DFT results

Crystal	System	Method	Remark	Electrostatic potential step with 10×10¹³ holes per cm² [mV]	Electrostatic potential step with 3×10¹³ holes per cm² [mV]	Electrostatic potential step with 1×10¹³ holes per cm² [mV]	Electrostatic potential step with no carriers [mV]	Electrostatic potential step with 1×10¹³ electrons per cm² [mV]	Electrostatic potential step with 3×10¹³ electrons per cm² [mV]
a CuInP2S6-type monolayer of AgBiP2Se6 in its polar form	the polar form is taken with its dipole pointing up, doped by two symmetric gates, carriers at 300 K, atoms held fixed, steps are vacuum above minus below, each extrapolated to the plane midway between the outermost atoms	r²SCAN+rVV10	not checked against measurements	58.9	73.0	76.7	78.3	80.0	82.2